1. (201)-oriented Th3Ga2 surface (P4/mbm, tetragonal): GGA-PBE WF 3.57 eV
2. Ga in the Si(001) surface at a strain of +4% and Br chemical potential Δμ = −0.72 eV: VASP (PBE) surface formation energy 0.970 J/m2, clearing chemical potential -0.990 eV, margin to a phase boundary 0.20 eV, ΔE_seg -0.837 eV
3. (100)-oriented Sc2ZrAl surface (I4/mmm, tetragonal): GGA-PBE specific surface energy 1.42 J/m2
4. perovskite CsCaH3: r²SCAN donor level depth E_C − E_D (hydrogenic model) 124.43 meV, effective donor Bohr radius a_D 7.0 Å, ε_static (point-charge screening) 8.3
5. BaCaAs (I4/mmm), (001) surface: r²SCAN+rVV10 WF 1.67 eV
6. GdPtPb (P-62m), (0001) surface: RPBE ΔE_C (RPBE) 2.19 eV, CH3 adsorption energy (RPBE) 0.19 eV, RPBE-calculated ΔE_ads(C) − ΔE_ads(CH3) 2.00 eV
7. 0.65-µm-thick Al3GaSb4 layer doped at 1 × 10¹⁵ cm⁻³: PBE bands matched to HSE06, with golden-rule ionisation and PBE phonon scattering in an energy-diffusion equation field giving 10⁴ impact ionizations per hole per centimeter 0.280 MV/cm
8. TlOCl (Pmmn), (001) surface: band alignment in G0W0 (on r²SCAN's bands) ionisation energy of the most stable surface (G₀W₀) 8.49 eV, E_vac − E_CBM (G_0W_0) 6.66 eV
9. (111)-oriented rock-salt RhH surface: r²SCAN specific surface energy 1.26 J/m2
10. Th4Co4Ge12H (Cm, monoclinic), no spin: r²SCAN formation energy per atom -0.44 eV/atom
11. BAs–BP alloy (15% BP) doped with Be to 10^18.82 cm⁻³ and grown at 900 °C at anion share 0.33: VASP (PBEsol) log₁₀(p/cm⁻³) 18.82, base-10 logarithm of the equilibrium solubility in cm⁻³ 19.80, supersaturation (μ − μ_sat) -0.412 eV
12. GaAs, doped with 10^18.45 cm⁻³ Be, grown at 660 °C with anion share 0.52: VASP (PBEsol with hybrid band edges) log₁₀(p/cm⁻³) 18.45, log10 of the compensating charge concentration in cm⁻³ 13.95, supersaturation (μ − μ_sat) -0.484 eV
13. YCuPb (P63mc, hexagonal): r²SCAN magnetization M 0.00 μ_B/atom
14. La2Pt2H (Amm2, orthorhombic): r²SCAN+rVV10 mean atomic volume 20.4 Å³/atom
15. Si in Ge(001) at +1% strain under I at Δμ = −0.39 eV: VASP (PBE) surface formation energy 0.691 J/m2, average surface stress -0.552 N/m, margin to a phase boundary 0.063 eV, ΔE_seg -0.101 eV
16. WIr2 (C2/m, monoclinic): r²SCAN formation energy per atom -0.30 eV/atom
17. CuSbI (R-3m, rhombohedral): r²SCAN+rVV10 magnetization M 0.00 μ_B/atom
18. CoRhO2(OH)2 (Cm, monoclinic), no spin: r²SCAN+rVV10 mean atomic volume 8.4 Å³/atom
19. aluminum-doped 4H-SiC with a doping concentration of 10^18 cm⁻³, grown at 1600 °C and anion share 1: HSE06 defect energies with PBEsol corrections in mass action (remark: an upper limit) log10 of the compensating charge concentration in cm⁻³ 12
20. BaAl3 (Cmcm, orthorhombic), compare: mixture: RPBE volume calculated with the RPBE functional 26.93 Å³/atom, RPBE formation energy -0.212 eV/atom
21. B2AsP (I-42d, tetragonal), gap: HSE06, wavelength: 589, thickness: 500: r²SCAN+rVV10 with independent particles and HSE06's gap spread in the absorption edge across light polarizations 0.34 eV, optical absorption coefficient α at 589 nm 0.00 per μm, theoretical maximum solar cell efficiency for a film 500 nm thick 0.4 %, ion-clamped dielectric constant within the independent-particle approximation (IPA) 8.56
22. CdTe doped to 10^17.4 cm⁻³ with phosphorus and grown at 420 °C with the anion chemical potential a fraction 0.2 of the way from the anion-poor to the anion-rich limit: VASP (PBEsol with hybrid band edges) log₁₀(p/cm⁻³) 16.71, E_A − E_V 0.0498 eV, supersaturation (μ − μ_sat) 0.215 eV
23. KTiO2 (R-3m, rhombohedral): GGA-PBE largest atom-resolved magnetic moment 0.65 μ_B, saturation magnetisation μ_0M_s 0.00 T, unsigned degree of spin polarisation at E_F 0.0 %, energy gain of the FM state over the most stable alternative spin configuration -4 meV per magnetic atom
24. GdSeCl (Pmmn): r²SCAN+rVV10 energy of exfoliation 14.0 meV Å⁻²